Compound, Space group, Case, measured, Theory, Remark, Result
H diffusion toward the bulk at the Ru(0001) surface, -, "the most weakly bound atom of an adsorbed layer of 15.7 H atoms/nm² (9 per cell), with the others left on the surface, from its most stable site on the surface to that up to 2.15 Å deep, no tunneling", -, rev-vdW-DF2 + harmonic transition-state theory, not checked against measurements, log₁₀(k/s⁻¹) at 200 °C 2.4; log₁₀(k/s⁻¹) at 300 °C 4.3; log₁₀(k/s⁻¹) at 400 °C 5.6
ZnInGaO4 (indium gallium zinc oxide), "R3m, No. 160", substitutional tungsten impurity at the indium site, -, r2SCAN with HSE06 band edges, such peaks were too low in GaN, emission maximum assuming radiative hole capture by a center of charge +2 1.04 eV
the gas-phase dissociative ionization e⁻ + WH2Cl2 → WHCl2⁺ + H + 2 e⁻, -, -, -, CCSD(T)//ωB97X-D3(BJ), not checked against measurements, 0 K thermochemical threshold energy 10.97 eV
"freestanding (100)-oriented HfO2 thin film 6 cation layers thick, cut from the ferroelectric orthorhombic Pca2_1 phase", -, "c as the polar axis, uptake of 2 NH3 per surface in a 25 Å² cell", -, one-shot HSE06 on r2SCAN+rVV10 orbitals and geometries, not checked against measurements; it may have no barrier to the lower form; sensitive to the arrangement of H; only metastable; the k-mesh can miss a band edge, ionisation potential averaged over the two faces 4.93 eV; mean electron affinity of the two faces 0.67 eV; calculated VBM–CBM gap (counting any surface states) 4.25 eV
"amorphous SiO2 after drying, with exposed, strained Si and a free OH coverage of 1.4 per nm²", -, "reaction GeCl4 → GeCl3* + Cl*, 10 Pa gas pressure, 1.45 nm² cell", -, transition-state theory on optB88-vdW//r2SCAN+rVV10, "r2SCAN+rVV10 missed its lab check on sticking probabilities; one patch of a glass that a learned potential made; the product can fall back, so it assumes a further step that takes 1 s; the slab has a lower form; with estimated vibrations", "log10 of the net rate per site in s⁻¹ at 150 °C, for this reaction in the absence of competing ones -1.8; log10 of the net rate per site in s⁻¹ at 250 °C, for this reaction in the absence of competing ones -3.9; log10 of the net rate per site in s⁻¹ at 350 °C, for this reaction in the absence of competing ones -5.3; log10 of the net rate per site in s⁻¹ at 450 °C, for this reaction in the absence of competing ones -6.3"
reaction MoOCl4(g) + 2 Si2Cl6(g) + 5 H2(g) → MoSi2(s) + SiCl4(g) + SiCl3OH(g) + 9 HCl(g), -, -, -, CCSD(T) with measured sublimation enthalpies and rev-vdW-DF2's formation energy of the solid, -, heat of reaction at 298 K (ΔH) -0.18 eV
amorphous In-Ga-Zn-O (In:Ga:Zn = 3:2:1), -, "In atom (with a share of the trapped electrons; neighbours O at 2.22, 2.24, 2.26, 2.27, 2.30 and 2.58 Å; nearest metal In at 2.89 Å; 4.71 Å from the defect) at interstitial H (charge -1; as a hydroxyl; nearest metals Zn at 2.3 Å, In at 2.5 Å, Ga at 2.6 Å, In at 2.8 Å and In at 3.4 Å)", -, r2SCAN, "not checked against measurements; a learned potential made the glass; it may ionize in a larger cell; metals trap two of the electrons, and in HSE06 such forms are almost never as stable as charge +1; without the cell's charged background, about 0.2 eV higher per unit of positive charge; with the core hole its sign may differ", "initial-state In 1s core-level shift (CLS) from the mean In binding energy in the defect-free film 0.40 eV; ΔEB(In 1s, initial state) with respect to the same site in the defect-free cell 0.15 eV"
amorphous In-Ga-Zn oxide (In:Ga:Zn = 3:1:2), -, "Zn atom (bonded to 4 O; 3.21 Å from the defect) at an O vacancy holding one H (charge +1; as H on metal; the missing O was bonded to 2 In and 1 Ga; nearest metals Ga at 1.8 Å, In at 2.2 Å, In at 2.4 Å, Ga at 3.4 Å and Zn at 3.5 Å)", -, r2SCAN, "not checked against measurements; a learned potential made the glass; without the cell's charged background, about 0.2 eV higher per unit of positive charge; with the core hole its sign may differ", "initial-state Zn 1s core-level shift (CLS) from the mean Zn binding energy in the defect-free film 0.37 eV; ΔEB(Zn 1s, initial state) with respect to the same site in the defect-free cell 0.11 eV"
CH3NH* dissociation into CH3* and NH* on the Al/Sc-terminated Al3Sc(111) surface, -, -, -, RPBE//rev-vdW-DF2, not checked against measurements, energy of reaction with all species adsorbed separately -0.73 eV
Au, Fm-3m, "Li on Au's site at the intrinsic stacking fault on (111), relative to its site in the bulk", -, r2SCAN (VASP), not checked against measurements, E_site at d = 1.2 Å from the fault center (hexagonal layer) 0.025 eV; relative energy of the site with local cubic stacking at a distance of 3.6 Å from the middle of the fault 0.007 eV; relative energy of the site with local cubic stacking at a distance of 6.0 Å from the middle of the fault 0.002 eV; relative energy of the site with local cubic stacking at a distance of 10.7 Å from the middle of the fault 0.000 eV
the 180° domain wall on (10-10) in wurtzite Al0.796La0.204N, -, "the zigzag inversion boundary IDB*, one random arrangement of 216 sites", -, r2SCAN+rVV10, -, mean Al bond length inside a domain 1.932 Å; mean La bond length inside a domain 2.404 Å; ⟨d(Al)⟩ at the DW 1.916 Å; ⟨d(La)⟩ at the DW 2.400 Å
Ge-Ge scission by HF2⁻(aq) (Ge model cluster: GeF3-GeH3), -, "3 added explicit waters, c(etchant) = 1 mol/L, along the associative path", -, B3LYP-D4/C-PCM, "this method missed its lab check; B3LYP-D4 and ωB97M-V disagree, so the saddle may be misplaced; ωB97M-V's barriers for Ge and SiGe are far above those from measured etch rates", "Gibbs free energy rise ΔG (25 °C, between the two barrier-defining points of ωB97M-V) 163.7 kJ mol⁻¹"
the product complex of the gas-phase ligand exchange IrF6 + TiCl4 → IrClF5 + TiCl3F, -, quartet, -, PBE0-D3(BJ)//ωB97X-D3(BJ), not checked against measurements; strong spin-orbit coupling is left out, "H_rel (298 K, separated reactants as zero) -65.0 kJ mol⁻¹"
L12 Rh3V, -, -, a = 3.795 Å (L1_2), PBEsol, -, unit-cell parameter a 3.7554 Å
L12 PdCu3, Pm-3m, r2SCAN structure, -, HSE06 + Boltzmann transport with a constant relaxation time, the same calculation in r2SCAN missed its lab check on Hall coefficients for a constant mean free path, ordinary low-field Hall coefficient RH at 295 K (negative for electrons) -0.900 ×10⁻¹⁰ m³/C
bare RuAl (110) substrate, -, "reacted TiCl4 (split into Cl3Ti (on Al and Ru) and Cl (on Al and Ru)), surface concentration Γ = 1.00 nm⁻²", -, r2SCAN on r2SCAN+rVV10 geometries, other products may be lower, work function after adsorption 4.82 eV